Calculations on SnSiC2 (P63mc) (-1% uniaxial strain along [0001]) with WC (remark: doubtful: it includes the strain energy of another functional's geometry) yield an energy relative to the unstrained cell of 1.358 meV/atom.
Calculations on In$_7$P$_4$As$_2$Sb (Cm, No. 8) with SevenNet-l3i5 (machine-learned potential) yield an elastic Debye temperature of 248.9 K.
Calculations on Ti$_3$Zr$_2$N$_5$ (C2/m, No. 12) (ε_[001] = +1%, uniaxial) with PBEsol yield a volume of 10 Å³/atom.
Calculations on a sheet of ScBCO (on the lattice of InBCO) with PET-OMat-S (machine-learned potential) yield a lowest optical phonon at the zone centre (negative if imaginary) of -284.1 cm⁻¹.
With revPBE, we obtain for TiHfPb$_2$O$_6$ (P4mm, No. 99) (remark: doubtful: it includes the strain energy of another functional's geometry) an energy of formation of -2.3 eV/atom.
With PBE+D3(BJ), we obtain for TaMoS2Se2 (P3m1) (+1.5% biaxial strain in the (0001) plane) an energy relative to the unstrained cell of 5.901 meV/atom and a mean in-plane stress, positive in tension of 3.417 GPa.
Calculations on HgMg$_3$O$_4$ (Cmmm, No. 65) ((100)-plane biaxial strain: -2.25%) with PET-OMAD-S (machine-learned potential) yield a volume of 10 Å³/atom.
Calculations on hexagonal Ge$_2$Sb$_2$Te$_5$ (P$\bar{3}$m1, No. 164) (ε_[1$\bar{1}$00] = -0.5%, uniaxial) with rev-vdW-DF2 yield a mean transverse strain of 0.158 %.
With PBE0, we obtain for TiSiO$_4$ (F$\bar{4}$3m, No. 216) a calculated band gap of 6.5 eV.
Calculations on hcp Ni (P63/mmc) (at 4.5 GPa) with AM05 yield a net moment of 0.6 μB/atom. Experimentally, Ni (fcc, Fm-3m) at ambient pressure has a saturation moment per atom of 0.61 μB (298 K).
Calculations on NiPt$_2$Co (P3m1, No. 156) with PET-OMat-S (machine-learned potential) yield a volume of 14 Å³/atom.
Calculations on RbC8 (P6/mmm) with LDA (remark: doubtful) yield a lattice constant c of 5.509 Å.